DFT results

According to r²SCAN, carbon grain-boundary diffusion along the CSL Σ5 (310)[001] symmetric tilt boundary in face-centred cubic silver (remark: this method missed its lab check) has a segregation energy from its most stable site in bulk Ag (negative if bound) of -0.55 eV.